Formula & System & Functional & Remark & ⁷¹Ga QCC (C_Q) [MHz] \\
\hline
low-density amorphous InGaZnO$_4$ (5.53 g/cm³) & Ga atom (bonded to 4 O; 3.98 Å from the defect) at an O vacancy holding two H (charge +2; as one H on metal and a hydroxyl; the missing O was bonded to 1 Ga and 2 Zn; nearest metals Ga at 2.1 Å, Zn at 2.2 Å, Zn at 2.5 Å, Zn at 3.3 Å and Ga at 3.9 Å) & LAK on r2SCAN geometries & such values missed their lab check; a learned potential made the glass & 17.0 \\